Compound & Method & Remark & Standard deviation over sites at the top of the valence band of the transition level (+2/0) [eV] & Standard deviation over sites at the top of the valence band of the transition level above valence band (+2/0) [eV] \\
\hline
peroxo species hosting self-trapped holes (charge state +2) in reduced-density a-InGaZnO4 (4.75 g/cm³) & HISS & a learned potential made the glass; not checked against measurements, and a related check on crystals missed & 0.14 & 0.23 \\